formula, case, functional, remark, result
amorphous MgAl₂O₄ with one added Ru atom, "charge +3, Fermi level at mid-gap, mean over cells' lowest sites", DFT (r2SCAN), not checked against measurements; a learned potential made the glass, solution energy referenced to bulk Ru 5.11 eV; dissolution energy with respect to a free Ru atom -1.16 eV
non-crystalline In–Ga–Zn oxide with [In]:[Ga]:[Zn] = 1:3:2, "In atom (bonded to 6 O; 3.80 Å from the defect) at an O vacancy (charge +2; the missing O was bonded to 1 In, 2 Ga and 1 Zn; nearest metals In at 2.1 Å, Zn at 2.3 Å, Ga at 2.4 Å, Ga at 2.4 Å and In at 2.8 Å)", DFT (r2SCAN), "such values missed their lab check, which had only other elements; a learned potential made the glass", ¹¹⁵In quadrupolar coupling constant C_Q 48 MHz; electric field gradient asymmetry parameter 0.80